formula & space group & system & functional & result \\
\hline
NdTlS2(11-20) surface & R-3m, No. 166 & 4.1 Å thick & PBEsol+SOC & surface energy 0.53 J/m² \\
ordered W0.5Mo0.5PSb & Cm, No. 8 & - & r2SCAN meta-GGA & lattice constant a 12.04 Å; lattice constant b 3.285 Å; lattice constant c 5.445 Å; β of the conventional cell 90.14 ° \\
Zr4BN2 & P21/m, No. 11 & neutral N self-interstitial, 28 atoms/cell & r2SCAN meta-GGA & largest shift of a host atom 0.378 Å \\
WFe3 & Pm-3m, No. 221 & - & DFT (PBEsol) & density of states within about 0.2 eV of the Fermi level 1.059 states/eV per atom; mean Fermi velocity 3.037 10⁵ m/s; spin polarisation near the Fermi level -45.06 %; largest spin moment on one atom 0.688 μB \\